Simulation summary

transition-state theory on rev-vdW-DF2//r²SCAN+rVV10 (no better than guessing on published processes) gives the initial uptake of RuO4 after the inhibitor butanoic acid (100 Pa; a full layer wherever it stays) on bare Cu(111) vs. methylated a-SiO₂ as a SiOCH model (2.8 nm⁻² Si-CH₃, 1.4 nm⁻² OH) (precursor gas at 10 Pa) (remark: this method missed its lab check on sticking probabilities; first steps on ideal surfaces, not a film's selectivity; one patch of a glass that a learned potential made; the slab may have a lower form; this approach missed its lab check on selectivity; uptake on Cu(111) is rough; uptake on SiOCH may be too low) a log10 of the uptake rate ratio of Cu(111) to SiOCH at 150 °C of -1.1.